Simulation summary

According to DFT (PBEsol), Ir5Pt3 in P4/mmm, #123 (at 7.5 gigapascals) (remark: without LO-TO splitting) has a highest zone-center phonon of 211 cm-1.

According to r2SCAN+D3(BJ), CsRbTe in P4/nmm (remark: doubtful: it includes the strain energy of another functional's geometry) has a formation energy of -1.22 eV/atom.

At the SG4 level, caesium hexafluorobromate in R-3m, #166 ((11-20) plane strained biaxially by +2.25%, remaining dimensions unchanged) shows a lowest optical phonon at the zone centre (negative if imaginary) of -30.26 cm⁻¹.

According to DFT (PBEsol), CdMg2S2Se in Imm2, #44 (remark: without LO-TO splitting) has a highest zone-center phonon of 337 cm-1.

According to HSE06 hybrid DFT, B4N2PAs in P3m1, #156 has an elastic constant C44 of 159.6 GPa, a Poisson's ratio (Hill average) of 0.184, a Vickers hardness (empirical estimate) of 26.36 GPa, a longitudinal speed of sound in a polycrystal of 10.59 km/s, a transverse speed of sound in a polycrystal of 6.589 km/s and an elastic Debye temperature of 1034 K.

According to r2SCAN meta-GGA, BaLi3 in Pmmm, #47 has a bulk modulus of 10 GPa.

At the r2SCAN+rVV10 level, LaMnBiO6 in P312, #149 (remark: not the ground state) shows a volume of 13.7 Å³/atom.

According to MS2, TaPtIn in F-43m has an electron effective mass of 0.33 m_e.

At the DFT-LDA level, Ag2Al in C2/c, #15 (remark: doubtful: it includes the strain energy of another functional's geometry) shows a formation energy of -0.13 eV/atom.

According to r2SCAN meta-GGA, Be2ZnSSe2 in Cmc2_1, #36 (remark: without LO-TO splitting) has a highest zone-center phonon of 532 cm-1.

At the HSE06 hybrid DFT level, CaMg2Se3 in Immm, #71 shows a formation energy of -1.64 eV/atom.

At the r2SCAN meta-GGA level, LaPdSb in F-43m, #216 shows an electron effective mass of 0.49 m_e.

According to DFT (PBEsol), In5Al3P8 in R3m, #160 has a calculated smallest direct gap of 1.088 eV.

According to HISS, LiMn2GaO4 in I-42m, #121 (remark: not the ground state) has a volume of 12.2 Å³/atom.

According to TM, Cr2MoVN4 in P3m1, #156 ((0001) plane strained biaxially by +2.4%, remaining dimensions unchanged) has a density of states within about 0.2 eV of the Fermi level of 0.575 states/eV per atom, an energy relative to the unstrained cell of 23.09 meV/atom and a mean in-plane stress, positive in tension of 17.16 GPa.

At the DFT (PBEsol) level, Zr3As in Pm-3n, #223 shows a formation energy of -0.48 eV/atom.

At the r2SCAN meta-GGA level, InGa2P3 in I-4m2 (+3% biaxial strain in the (001) plane, other dimensions held) shows a calculated band gap of 1.24 eV.

At the LC-ωPBE level, Ag2HgSiSe4 in Pmn2_1, #31 shows a calculated smallest direct gap of 5.698 eV.

At the DFT (PBEsol) level, PbGeAs2 in I-42d, #122 shows a density of 7.053 g/cm³, a mean distance to the nearest neighbour of 2.570 Å, a lattice constant a of 7.041 Å, a lattice constant c of 8.161 Å and a mean distance from the Pb site to its 4 nearest neighbours of 2.991 Å.

At the AFQMC level, AlHBr in Immm shows a cohesive energy of 2.579 eV/atom.

At the r2SCAN meta-GGA level, AlB2N3 in I-4m2, #119 ((110) biaxial strain, ε = +1.5%) shows a lattice constant a of 2.718 Å, a lattice constant c of 12.07 Å, a density of 3.376 g/cm³, a mean distance to the nearest neighbour of 1.659 Å, a shortest distance from N to its first shell of neighbours of 1.623 Å and a longest distance from N to its first shell of neighbours of 1.630 Å.

At the HSE06 hybrid DFT level, Ti2W3 in R-3m (remark: doubtful: it includes the strain energy of another functional's geometry) shows a formation energy of -0.01 eV/atom.

At the HSE06 hybrid DFT level, Cu2Si in Immm, #71 (remark: without LO-TO splitting) shows a highest zone-center phonon of 267 cm-1.

At the r2SCAN meta-GGA level, BaHfSb2 in R-3m (on the lattice of BaHfAs2) shows a mean distance to the nearest neighbour of 2.907 Å and a mean distance from the Sb site to its 3 nearest neighbours of 2.811 Å.